Simulation summary

Within PBEsol, the band of the bend of OH bonded to two Hf (mixed with the Si-O stretch of O bonded to Hf and Si; the higher in wavenumber of 2 such; one mode per cell) at the reacting site after the step O-H* + SiMe3Cl → O-SiMe3* + HCl on hydroxylated monoclinic HfO<sub>2</sub>(-111) slab carrying 2.3 bridging and 2.3 terminal OH groups per square nanometer (1.3 nm² cell) (remark: not checked against measurements; the product may have lower forms; rough, from few k-points) is found to have an IR intensity per cell summed over both in-plane directions of 120 km/mol.

Within rev-vdW-DF2, the band of the rock of CH3 bonded to Si (mixed with the antisymmetric Si-C stretch of CH3 bonded to Si; the 3rd highest in wavenumber of 3 such; one mode per cell) at the reacting site before the step O-SiMe3* + ZnEt2 → O-ZnEt* + SiMe3Et (earlier: SiMe3(NMe2) binds at O-H and loses NMe2 as HNMe2) on hydroxylated α-Al<sub>2</sub>O<sub>3</sub>(0001) with a bridging OH density of 15.3 nm⁻² (1.4 nm² cell) (remark: not checked against measurements) is found to have an IR band intensity per simulation cell (electric field along the surface normal) of 0.1 km/mol.